Calculated properties

formula, symmetry, case, theory, result
orthorhombic ZrI₂Cl, "Pmmn, orthorhombic", "gap: HSE06, wavelength: 589, thickness: 500", "an independent-particle absorption spectrum (r2SCAN+rVV10, shifted to HSE06's gap)", computed offset of the absorption edge above Eg 0.36 eV; theoretical maximum solar cell efficiency for a film 500 nm thick 19.0 %; 589 nm birefringence 1.336
orthorhombic La₂InSe₄Cl, "Pbam, orthorhombic", "gap: HSE06, wavelength: 589, thickness: 500", "an independent-particle absorption spectrum (r2SCAN+rVV10, shifted to HSE06's gap)", computed offset of the absorption edge above Eg 0.25 eV; polarization anisotropy of the absorption onset 0.28 eV; linear absorption coefficient at a wavelength of 589 nm 3.38 per μm; theoretical maximum solar cell efficiency for a film 500 nm thick 22.1 %; refractive index n (λ = 589 nm) 3.30; 589 nm birefringence 0.115